Calculated properties

[DFT-HSE06] Br4 Cl2 In1 Li1 Na2 in P1 (remark: doubtful: it includes the strain energy of another functional's geometry): energy of mixing from Na2LiInBr6 and Na2LiInCl6 in the R3 structure = 0.591 meV/atom